First-principles data

r²SCAN run on tetragonal Cu2RhHf (I4/mmm), (001) surface plane, outermost layer HfRh, subsurface 2 Cu and, on the other side, outermost layer 2 Cu, subsurface HfRh finished: averaged surface energy E_surf = 2.12 J m-2, isotropic part of the mean tensile surface stress = 2.1 N/m
r²SCAN run on V9S8 (P1), (010) surface, ending in 2 S over V finished: averaged surface energy E_surf = 0.45 J m-2, isotropic part of the mean tensile surface stress = 0.1 N/m
r²SCAN+rVV10 run on tetragonal CdSb2 (I4_122), (211) surface plane, outermost layer Sb, subsurface Cd and, on the other side, outermost layer Cd, subsurface Sb finished: averaged surface energy E_surf = 0.51 J m-2, isotropic part of the mean tensile surface stress = 0.5 N/m
r²SCAN run on cubic ScGd3O (Pm-3m), (111) surface plane, outermost layer O, subsurface Gd3Sc and, on the other side, outermost layer Gd3Sc, subsurface O finished: averaged surface energy E_surf = 1.05 J m-2, isotropic part of the mean tensile surface stress = -0.5 N/m
r²SCAN run on hexagonal Zr5Sb3S (P6_3/mcm), (0001) surface plane, outermost layer Zr3Sb3, subsurface Zr2S and, on the other side, outermost layer Zr2S, subsurface Zr3Sb3 finished: averaged surface energy E_surf = 1.28 J m-2, isotropic part of the mean tensile surface stress = 0.7 N/m
r²SCAN run on orthorhombic Al5Cu5Ca2 (Pmmm), (001) surface plane, outermost layer CaAl, subsurface Cu and, on the other side, outermost layer Cu, subsurface 2 Al finished: averaged surface energy E_surf = 1.21 J m-2, isotropic part of the mean tensile surface stress = 0.8 N/m
r²SCAN run on tetragonal Bi2InMg9 (P4/mmm), (001) surface plane, outermost layer 2 Mg, subsurface MgBi and, on the other side, outermost layer MgBi, subsurface 2 Mg finished: averaged surface energy E_surf = 0.58 J m-2, isotropic part of the mean tensile surface stress = 1.9 N/m
r²SCAN run on U4Al7Si5 (I4/mmm), (101) surface, ending in Al2Si2 over 2 Al and, on the other side, ending in 2 Al over 2 U finished: averaged surface energy E_surf = 1.56 J m-2, isotropic part of the mean tensile surface stress = 0.8 N/m
r²SCAN run on orthorhombic Y7LaO12 (I2_12_12_1), (111) surface plane, outermost layer 2 O, subsurface 4 O, 2 O and 4 O and, on the other side, outermost layer 3 O, subsurface 3 O and 3 O finished: averaged surface energy E_surf = 1.00 J m-2, E − E_VBM of occupied surface states = 0.49 eV, E_CBM − ESS (lowest unoccupied surface state) = 0.45 eV, isotropic part of the mean tensile surface stress = 0.8 N/m
r²SCAN run on HoGa2 (P6/mmm), (0001) surface, ending in Ho over 2 Ga and, on the other side, ending in 2 Ga over Ho finished: averaged surface energy E_surf = 1.64 J m-2, isotropic part of the mean tensile surface stress = -1.8 N/m
r²SCAN run on tetragonal CuNiHfSi2 (I-4m2), (103) surface plane, outermost layer Ni, subsurface Si and, on the other side, outermost layer Cu, subsurface Si finished: averaged surface energy E_surf = 1.70 J m-2, isotropic part of the mean tensile surface stress = 1.4 N/m
r²SCAN run on orthorhombic Nb2LaN3 (Immm), (001) surface plane, outermost layer half a layer of LaN, subsurface NbN finished: averaged surface energy E_surf = 1.45 J m-2, isotropic part of the mean tensile surface stress = 0.6 N/m
r²SCAN run on rhombohedral IrSrBa3O6 (R-3c), (10-11) surface plane, outermost layer O, subsurface BaSr and, on the other side, outermost layer Ba, subsurface O finished: averaged surface energy E_surf = 1.02 J m-2, isotropic part of the mean tensile surface stress = 0.5 N/m
r²SCAN run on monoclinic Sc6CN2 (C2/m), (001) surface plane, outermost layer half a layer of N, subsurface Sc, Sc and N and, on the other side, outermost layer half a layer of N, subsurface Sc, Sc and C finished: averaged surface energy E_surf = 1.91 J m-2, isotropic part of the mean tensile surface stress = 0.4 N/m
r²SCAN run on hexagonal OsZrAs (P-62m), (11-21) surface plane, outermost layer OsAs, subsurface Zr and, on the other side, outermost layer 2 As, subsurface 2 Zr finished: averaged surface energy E_surf = 1.28 J m-2, isotropic part of the mean tensile surface stress = 2.7 N/m
r²SCAN run on orthorhombic SnFeZnO4 (Imma), (001) surface plane, outermost layer Zn, subsurface 2 O and, on the other side, outermost layer Sn2O4, subsurface Zn finished: averaged surface energy E_surf = 1.26 J m-2, isotropic part of the mean tensile surface stress = 0.5 N/m
r²SCAN run on LaAg3Al2 (P6/mmm), (10-10) surface, ending in half a plane of Al over 2 Ag and, on the other side, ending in half a plane of Al over LaAg finished: averaged surface energy E_surf = 1.18 J m-2, isotropic part of the mean tensile surface stress = 0.6 N/m
r²SCAN run on cubic Zn2MgLa (Fm-3m), (111) surface plane, outermost layer Mg, subsurface Zn and, on the other side, outermost layer Zn, subsurface La finished: averaged surface energy E_surf = 1.09 J m-2, isotropic part of the mean tensile surface stress = 0.5 N/m
r²SCAN run on tetragonal Ga3Nd5 (I4/mcm), (110) surface plane, outermost layer 2 Nd, subsurface Nd2Ga2 and, on the other side, outermost layer Ga, subsurface Nd4Ga2 finished: averaged surface energy E_surf = 1.08 J m-2, isotropic part of the mean tensile surface stress = 0.8 N/m
r²SCAN run on orthorhombic MnMoAs2 (Pmn2_1), (011) surface plane, outermost layer As, subsurface As and 2 Mn and, on the other side, outermost layer As, subsurface As and 2 Mo finished: averaged surface energy E_surf = 1.12 J m-2, isotropic part of the mean tensile surface stress = 2.1 N/m
r²SCAN run on hexagonal WC, (10-10) surface plane, outermost layer W, subsurface C and, on the other side, outermost layer C, subsurface W finished: averaged surface energy E_surf = 3.96 J m-2, isotropic part of the mean tensile surface stress = 3.0 N/m [measured: WC (P-6m2): mean surface energy = 2.8 J/m²]
r²SCAN run on rhombohedral CuIr2Ba (R3m), (0001) surface plane, outermost layer half a layer of Ba, subsurface Cu and, on the other side, outermost layer half a layer of Ba, subsurface Ir finished: averaged surface energy E_surf = 0.91 J m-2, isotropic part of the mean tensile surface stress = 0.8 N/m
r²SCAN run on Ni2MnIn (Fm-3m), (111) surface, ending in Mn over Ni and, on the other side, ending in Ni over In finished: averaged surface energy E_surf = 1.74 J m-2, isotropic part of the mean tensile surface stress = 0.8 N/m
r²SCAN+rVV10 run on monoclinic In4HgTe2Se (P2/m), (001) surface plane, outermost layer HgTe, subsurface 2 In and, on the other side, outermost layer 2 In, subsurface TeSe finished: averaged surface energy E_surf = 0.50 J m-2, isotropic part of the mean tensile surface stress = 0.4 N/m